Simulation summary

rutile MgF2 in #136, N in an interstitial position
functional: r²SCAN
remark: this charge state isn't settled
distance from the N atom to its nearest neighbour, F (charge +2): 1.40 Å

α-CaF2, N substituting for F
functional: DD-RSH-CAM
distance from the N atom to its nearest neighbour, F (charge +4): 1.32 Å
displacement of the N atom from the lattice site (charge +4): 0.36 Å
distance from the N atom to its nearest neighbour, F (charge +3): 1.31 Å
displacement of the N atom from the lattice site (charge +3): 0.17 Å
distance from the N atom to its nearest neighbour, F (charge +2): 1.42 Å
displacement of the N atom from the lattice site (charge +2): 0.39 Å